| formula | space group | case | method | remark | result |
|---|---|---|---|---|---|
| interstitial H in amorphous InGaZnO4 | - | 168-atom sample no. 6 | HSE06 (relaxed in HSE06) + transition-state theory with r2SCAN prefactors | a learned potential made the glass; the activation energy is too high, to judge by measurements | log10 of the defect's diffusivity in cm²/s (charge +1, at 100 °C) -19.9; log10 of the defect's diffusivity in cm²/s (charge +1, at 200 °C) -16.1; log10 of the defect's diffusivity in cm²/s (charge +1, at 300 °C) -13.5; log10 of the defect's diffusivity in cm²/s (charge +1, at 400 °C) -11.8 |
| quartz (silica) | P3₂21 | substitutional Pd impurity at the Si site, with the pure elements as reservoirs | r2SCAN with HSE06 band edges | not converged with the cell's size; not checked against measurements | formation energy with Fermi level in mid gap 10.88 eV; most stable charge with Fermi level in mid gap -1 e |
| freestanding (001)-oriented HfO₂ thin film 6 cation layers thick, cut from the ferroelectric orthorhombic Pca2_1 phase | - | polar axis c, with 2 × (O replaced by NH) on each face per 26 Å² cell, faces named by its polarization as cut | r2SCAN+rVV10 | not checked against measurements; the film left that phase as it relaxed, and what it became depends on the search | spacing between cation layers 1 and 2 (counted from the polarization's positive face) 2.496 Å; spacing between cation layers 2 and 3 (counted from the polarization's positive face) 2.611 Å; spacing between cation layers 3 and 4 (counted from the polarization's positive face) 2.605 Å; spacing between cation layers 4 and 5 (counted from the polarization's positive face) 2.611 Å; spacing between cation layers 5 and 6 (counted from the polarization's positive face) 2.496 Å |
| outward diffusion of B at the Ru(0001) surface | - | 1.7 B atoms/nm², from its most stable site up to 2.15 Å deep to that on the surface | rev-vdW-DF2 + harmonic transition-state theory | not checked against measurements | log10 of the rate constant in s⁻¹ (200 °C) 1.0; log10 of the rate constant in s⁻¹ (300 °C) 3.1; log10 of the rate constant in s⁻¹ (400 °C) 4.5 |